{"compound": "LuSc2InN", "space_group": "P4/mmm", "method": "DFT (PBEsol)", "bulk modulus [GPa]": 111}
{"compound": "V3CN2", "space_group": "Immm", "method": "PBEsol+DMFT", "largest lasting moment of a d shell in the paramagnet [μB]": 0.308, "largest instantaneous moment of a d shell [μB]": 1.756, "mass enhancement of the quasiparticles": 1.398}